Calculated properties

formula	space group	case	functional	remark	result
Al3Sc	Pm-3m	free-standing 1.89 nm thick (111) film, 8 atomic layers, with 3.5 O atoms/nm² adsorbed in an ordered layer on the top face, 300 K, current along [1-21]	RPBE on rescaled r2SCAN geometries	not checked against measurements	conductance per unit width in the ballistic limit 8.31 G₀/nm; ballistic conductance per unit cross-sectional area 0.337 ×10¹⁵ S/m²; conductance per unit cross section relative to bulk in the ballistic limit 0.606; CRTA conductivity divided by the bulk value at identical τ 0.338; ballistic conductance relative to the clean film along the same crystal direction 0.905
Co	#225	freestanding (111) thin film (t = 2.2 nm), at 300 K, for charge transport in the [10-1] direction in a slab of 11 atomic planes	RPBE on rescaled PBEsol geometries	not checked against measurements	conductance per unit width in the ballistic limit 35.4 G₀/nm; ballistic conductance per unit cross-sectional area 1.22 ×10¹⁵ S/m²; conductance per unit cross section relative to bulk in the ballistic limit 0.763; CRTA conductivity divided by the bulk value at identical τ 0.791; relative contribution of the majority spin channel to the total ballistic conductance 42 %